Simulation summary

HfN3Zr2 (#187) by HSE06 hybrid DFT → electronic DOS in a window of about ±0.4 eV centered on the Fermi energy 0.191 states/eV per atom
N6NbTi3Zr2 (#25), point defect V_Zr^0 (site 2 of 2), 48 atoms per supercell by DFT (PBEsol) → electronic DOS in a window of about ±0.4 eV centered on the Fermi energy 0.399 states/eV per atom
Mo3S6Se2V (#156), point defect v_S^0 (site 3 of 6), 36 atoms per supercell by r2SCAN meta-GGA → electronic DOS in a window of about ±0.4 eV centered on the Fermi energy 0.171 states/eV per atom, DOS spin polarization near EF -30.44 %, total magnetic moment per cell 2.791 μ_B, maximum atom-resolved spin moment 0.943 μ_B
Pd6Sb4Y (#187) by SCAN+rVV10 → electronic DOS in a window of about ±0.4 eV centered on the Fermi energy 0.422 states/eV per atom